Simulation summary

Rh5Pt3 (P4/mmm), (110) surface plane, 9.6 Å thin film by vdW-DF3-opt1 → E_vac − EF 5.59 eV
CsCl-type FeAl, Pt substituting for Fe (Pt_Fe), x_Pt = 25% by hybrid DFT (HSE06) (remark: doubtful: the cells may be in different spin or electronic states, so their differences needn't come from the stated change) → N(E) within ~0.4 eV of EF 0.325 states/eV per atom, spin polarization near EF -31.51 %, total magnetization of the cell 6.853 μ_B, largest single-site spin moment (m_max) 2.565 μ_B
K3RbCl8F4 (I4/mmm) by hybrid DFT (HSE06) (remark: doubtful) → reciprocal of the direction-averaged inverse hole effective mass 2.365 m₀
In2Au2Sn (P21/m), (010) surface plane, 4.7 Å thin film by DFT-PBEsol → N(E) within ~0.2 eV of EF 0.675 states/eV per atom
Ir2PdSi2 (P4/mbm), (100) surface, 14.0 Å film by BLYP (remark: doubtful: it includes the strain energy of another functional's geometry) → γ_surf 1.49 J m⁻²
Al8PAs5Sb2 (Cm), neutral vacant Al site (Va_Al) (site 3 of 8), 32-site supercell by DFT (LDA) → largest single-site spin moment (m_max) 0.313 μ_B
Sc4Au2CuGa (R-3m), Sn substituting for Ga (Sn_Ga), substituted fraction x = 1/4 by HISS → N(E) within ~0.4 eV of EF 0.449 states/eV per atom
MnPSe4 (C2/m), Cl substituting for Se (Cl_Se) (next to 1 Mn and 2 P), substituted fraction x = 1/24 by PBEsol+DMFT → maximum dynamically screened moment of a d shell in the paramagnetic state 2.947 μ_B, largest equal-time local magnetic moment of any d shell 3.237 μ_B
LuAlB2O6 (R-3) by DD-PBE0 → calculated maximum gap around the Fermi energy 9.234 eV, calculated gap between the highest occupied and lowest unoccupied levels 9.234 eV
PtSSe (P3m1), P substituting for S (P_S) (site 3 of 4), x_P = 8.33% by rev-vdW-DF2 → N(E) within ~0.4 eV of EF 0.206 states/eV per atom
CrPt6Sb (P4/mmm), neutral Cr vacancy, 32-atom cell, from the pure elements by DFT-PBEsol → ΔEf 1.08 eV
Na2Te3Mo3O16 (C2), neutral vacant O site (Va_O) (site 1 of 8), relative to the pure elements, supercell of 24 atoms by DFT (r2SCAN) → ΔEf 3.11 eV
Fe4CoPd2Ni (P4/mmm), neutral vacant Ni site (Va_Ni), relative to the pure elements, supercell of 32 atoms by PET-OMat-S (machine-learned potential) → ΔEf 1.74 eV
Nb6CN5 (P-6m2) by AM05 → N(E) within ~0.4 eV of EF 0.312 states/eV per atom
β-W, Na at a substitutional site (Na_W) (14-fold site), substituted fraction x = 1/32 by DFT (r2SCAN) → lattice parameter along the a axis 5.057 angstrom, mean distance between the dopant and its 14 nearest neighbours 2.944 angstrom, per-atom volume change ΔV/V0 0.141 %
ZrTiN (Pmmn), P substituting for N (P_N), substituted fraction x = 1/8 by MS-B86bl (remark: doubtful: it includes the strain energy of another functional's geometry) → ΔE_sub 2.34 eV
CaLa2Pt2 (P4/mbm), neutral vacant La site (Va_La), 30-site supercell by HISS → N(E) within ~0.4 eV of EF 0.572 states/eV per atom
Cs2LiSb (Cmcm) by DFT (r2SCAN) → average electron effective mass 0.22 m₀
Zr2NiAsP (P63/mmc), neutral P antisite on the As site (P_As), relative to the pure elements, supercell of 30 atoms by r2SCAN+rVV10 → ΔEf -0.59 eV
In4AlGa5As8Bi2 (C2) by PET-OMat-S (machine-learned potential) → cell volume per atom 28.0 Å³ per atom
Ag5Al3 (C2/m), neutral vacant Ag site (Va_Ag) (site 3 of 3), 24-atom supercell, Ag-rich conditions by PET-OMat-S (machine-learned potential) → ΔEf 0.70 eV
RhAsS (Pca21), (010) surface plane, 5.8 Å thin film by hybrid DFT (HSE06) → conduction band minimum below the vacuum level 4.45 eV
Ni3P, (001) surface slab, ~10 Å thick, outermost Ni replaced by Pt by DFT (r2SCAN) → E_vac − EF 4.59 eV
CoSn2 (I4/mcm), Cr substituting for Co, 1 in 8 by DFT (r2SCAN) (remark: doubtful) → spin polarization near EF -4.59 %, total magnetization of the cell 2.572 μ_B, largest single-site spin moment (m_max) 3.231 μ_B